When B2Al2NP3 (space group P3m1) (+0.5% uniaxial strain along [11-20]) is calculated with r2SCAN-L, the DOS within ~0.2 eV of EF is 0.033 states/eV per atom. We ran r2SCAN on Al5 As5 In1 Sb1 (space group P3m1) (at 2 GPa) and found that its photon energy at which the absorption coefficient reaches 10 μm⁻¹ is 2.951 eV, its reflectance at 589 nm is 30.17 %, its RI at 589 nm is 3.436, its extinction coefficient at 589 nm is 0.063, its RI at 193 nm is 1.350 and its extinction coefficient at 193 nm is 2.701. We ran HSE06 on La2Ir3CuGa4 (space group P-4m2) (+1% biaxial strain in the (110) plane) and found that its DOS within ~0.2 eV of EF is 0.573 states/eV per atom, its energy relative to the unstrained structure is 1.003 meV/atom and its average in-plane stress (tensile positive) is 0.839 GPa. We ran HSE06+BSE on Cs1 S2 Sc1 (space group P63/mmc) and found that its lowest direct exciton binding energy is 0.574 eV, its E_opt (first bright exciton) is 2.988 eV and its index of refraction at 589 nm (excitons included) is 2.630. We ran PBEsol on Al1 Mo4 (space group I4/m) and found that its compression modulus is 237 GPa. We ran r2SCAN on Cl1 Pr1 Se1 (space group P4/nmm) and found that its calculated band gap is 0.3 eV. We ran PET-MAD-S 1.6 (machine-learned potential) on Al4 Co3 Pt1 (space group P4/mmm) and found that its V/N is 12 Å³/atom. We ran HSE06 on Co2 Mn1 Pd1 Ru2 (space group P4mm) (constrained to the MnFe2PdCo2 lattice) and found that its calculated band gap is 0.0 eV.